{"compound": "SiP3", "space_group": "Im-3", "method": "DFT-r2SCAN", "magnetization M [Bohr magnetons per atom]": 0.0}
{"compound": "trilithium hexafluoroaluminate (Li3AlF6)", "space_group": "C2", "method": "DFT-PBEsol", "magnetization M [Bohr magnetons per atom]": 0.0}
{"compound": "YSc2OsC4", "space_group": "Immm", "method": "BEEF-vdW", "magnetization M [Bohr magnetons per atom]": 0.0}
{"compound": "Cu3AuTiSe4", "space_group": "P-43m", "method": "r²SCAN+rVV10", "magnetization M [Bohr magnetons per atom]": 0.0}
{"compound": "L12 La3In", "space_group": "Pm-3m", "method": "r²SCAN+rVV10", "remark": "the magnetic order is undecided", "magnetization M [Bohr magnetons per atom]": 0.2}
{"compound": "BaAg4Te3", "space_group": "P4/mmm", "method": "r²SCAN+rVV10", "magnetization M [Bohr magnetons per atom]": 0.0}
{"compound": "LaRh2Si", "space_group": "Cmcm", "method": "DFT-r2SCAN", "magnetization M [Bohr magnetons per atom]": 0.0}
{"compound": "LiBaInAs2", "space_group": "P3m1", "method": "DFT-HSE06", "magnetization M [Bohr magnetons per atom]": 0.0}
{"compound": "BiCuSCl2", "space_group": "Cmcm", "method": "DFT-HSE06", "magnetization M [Bohr magnetons per atom]": 0.0}
{"compound": "Hf2TaSi2", "space_group": "P4/mbm", "method": "DFT-PBEsol", "magnetization M [Bohr magnetons per atom]": 0.0}
{"compound": "zinc aluminum selenide (ZnAl2Se4)", "space_group": "I-4", "method": "DFT-HSE06", "magnetization M [Bohr magnetons per atom]": 0.0}
{"compound": "CaBe2As2", "space_group": "P-3m1", "method": "r²SCAN+rVV10", "magnetization M [Bohr magnetons per atom]": 0.0}